Computed values

r2SCAN on r2SCAN+rVV10 geometries gives a C atom (in C12H14O3Y; bonded to 3 H and C; one of 2 alike) of the adsorbed product of the step O-Y(MeCp)2* + O3 → O-Y(MeCp)(MeCpO3)* (earlier: Y(MeCp)3 binds at O-H and loses MeCp as MeCpH) on low-cristobalite SiO2 (101) facet terminated by single silanols at 4.9/nm² (θ = 0.61 nm⁻²) (remark: the product may have lower forms) a ground-state Bader charge of C of 0.03 e, a Bader charge of C with the core hole (hole charge included) of -1.12 e, an adsorbate Bader electron gain in the core-hole state (overstates charge transfer) of 0.05 and a difference between the highest and lowest initial-state C 1s shifts of like atoms of 0.34 eV.
r2SCAN on r2SCAN+rVV10 geometries predicts that a C atom (in C6H18N3Ta; bonded to 3 H and N; one of 6 alike) of the adsorbed product of the step O-H* + O-Ta(NMe2)4* → (O)2Ta(NMe2)3* + HNMe2 (earlier: Ta(NMe2)5 binds at O-H and loses NMe2 as HNMe2) on a-InGaZnO4 (6.9 OH/nm²) (θ = 0.86 nm⁻²) (remark: one small patch, and a learned potential made the glass; the surface is metastable, as it has a lower form; the product may have lower forms) has a ground-state Bader charge of C of 0.32 e, a Bader charge of C with the core hole (hole charge included) of -0.75 e, an adsorbate Bader electron gain in the core-hole state (overstates charge transfer) of 0.17 and a difference between the highest and lowest initial-state C 1s shifts of like atoms of 0.42 eV.
r2SCAN on r2SCAN+rVV10 geometries gives a C atom (in C2H2; bonded to H and C, and to 3 Ta of the surface; one of 2 alike) of reacted C2H4 (split into C2H2 (on Ta) and 2 × H (on Ta)) on pristine tantalum (110) substrate (θ = 0.81 nm⁻²) (remark: other products may be lower) a ground-state Bader charge of C of -0.82 e, a Bader charge of C with the core hole (hole charge included) of -1.44 e and an adsorbate Bader electron gain in the core-hole state (overstates charge transfer) of 0.84.
r2SCAN on r2SCAN+rVV10 geometries gives a C atom (bonded to 3 H and Ga, and to W of the surface; one of 2 alike) of intact adsorbed GaMe3 on pristine tungsten (110) substrate (θ = 0.88 nm⁻²) (remark: at best metastable, as a reacted form is lower) a ground-state Bader charge of C of -0.50 e, a Bader charge of C with the core hole (hole charge included) of -1.27 e, an adsorbate Bader electron gain in the core-hole state (overstates charge transfer) of 0.55 and a difference between the highest and lowest initial-state C 1s shifts of like atoms of 0.17 eV.
r2SCAN on r2SCAN+rVV10 geometries gives a C atom (in C2H5; bonded to 2 H and C, and to 3 Co of the surface; one of 2 alike) of the adsorbed product of the step ZnEt* → Zn* + Et* (earlier: ZnEt2 dissociates at its bond to Et) on bare Co(0001) (coverage 1.19 per nm²) (remark: the product may have lower forms) a ground-state Bader charge of C of -0.41 e, a Bader charge of C with the core hole (hole charge included) of -1.15 e, an adsorbate Bader electron gain in the core-hole state (overstates charge transfer) of 0.70 and a difference between the highest and lowest initial-state C 1s shifts of like atoms of 0.11 eV.
r2SCAN on r2SCAN+rVV10 geometries gives a C atom (bonded to 2 H, C and S) of intact adsorbed EtSH on clean (0001) surface of hexagonal La2O3 (θ = 0.83 nm⁻²) (remark: at best metastable, as a reacted form is lower; a little less sure, as it converged slowly) a Bader charge of C with the core hole (hole charge included) of -1.05 e and an adsorbate Bader electron gain in the core-hole state (overstates charge transfer) of 0.12.
r²SCAN predicts that a W(i) center in 4H-carborundum (4H polytype, charge +4, atom: C with 1 W at 1.87 Å and 3 Si at 1.89 to 2.06 Å, 1.9 Å from the defect) has a ground-state Bader charge of C of -1.91 e and a change in C Bader charge relative to the perfect crystal of 0.82 e.
r2SCAN on r2SCAN+rVV10 geometries predicts that a C atom (bonded to 2 H and 2 C; one of 2 alike) of intact adsorbed tricarbonyl(1,3-cyclohexadiene)ruthenium on surface-hydroxylated m-ZrO2(-111) (4.5 OH_br/nm²) (θ = 0.75 nm⁻²) has a ground-state Bader charge of C of 0.06 e, a Bader charge of C with the core hole (hole charge included) of -1.06 e and an adsorbate Bader electron gain in the core-hole state (overstates charge transfer) of 0.07.